With rev-vdW-DF2, we obtain for an ordered monolayer of the thiol C12H26S (R-SH → RS* + ½ H2, R = dodecyl) on bare Cu(111) (4.55 molecules per nm², 1 per cell) (remark: this kind of calculation missed its lab check; without the metal adatoms that real thiolates bind; such tilts were far too large) a tilt of the tails from the surface normal of 38 degrees.
Calculations on the reaction O-AlMe(OiPr)* + O3 → O-Al(OiPr)(OOOMe)* (oxidant's insertion; following O-H* + AlMe2(OiPr) → O-AlMe(OiPr)* + CH4; the grafted Al is bonded to one O and one OH of the surface) on hydroxylated α-Al2O3(0001) with 15.3 bridging OH/nm² (1.37 nm² cell) with transition-state theory on HSE06-D3(BJ)//r2SCAN+rVV10 (remark: not checked against measurements; a barrierless path may exist; a higher saddle may lie on the way; a lower path may exist; one determinant describes ozone poorly; the saddle covers only a later part of the step; the saddle may be that of another motion) yield a log10 of the rate constant of crossing the barrier in s⁻¹ (from the start of the path, 100 °C) of 10.0, a log10 of the rate constant of crossing the barrier in s⁻¹ (from the start of the path, 200 °C) of 10.5, a log10 of the rate constant of crossing the barrier in s⁻¹ (from the start of the path, 300 °C) of 10.8 and a log10 of the rate constant of crossing the barrier in s⁻¹ (from the start of the path, 400 °C) of 11.0.
With DD-PBE0 on HSE06 geometries, we obtain for a pair made of a Ga vacancy and a H interstitial in GaAs (gallium monoarsenide) (charge -1, spin 1/2, about Cs symmetry, nucleus: As with 4 Ga at 2.45 to 2.49 Å, 4.16 Å from the atom with the most spin, mean of 2 alike) (remark: probably depends on the cell's size; the isotropic part lacks core polarization) an isotropic ⁷⁵As hyperfine coupling a of 11.6 MHz and an axial ⁷⁵As hyperfine coupling b (A∥ = a + 2b) of 15.8 MHz.
Calculations on a Cr interstitial in InAs (indium monoarsenide) with r2SCAN+rVV10 with HSE06 band edges (remark: a lower state may be missing; spin-orbit coupling matters here, and is left out; less sure for a partly filled d or f shell; a charge may not be stable; this method missed its lab check) yield a transition level above valence band (+2/+1) of 0.06 eV and a transition level below conduction band (+2/+1) of 0.37 eV.